Calculated properties

Task: estimate the HSE06 result for tetragonal Mg₂SnTe₄ in I4̄2m.
Answer: stiffness matrix element C33 31.61 GPa, stiffness matrix element C44 16.84 GPa, Poisson's ratio νH in the Hill approximation 0.282, polycrystalline longitudinal sound velocity 2.786 km/s, transverse sound velocity vt of the polycrystalline aggregate 1.535 km/s and θD from the mean sound velocity 153.5 K